When GeO2 (I4/m, #87) is calculated with PBE+D3(BJ), the energy relative to the rutile structure is 64.49 meV/atom.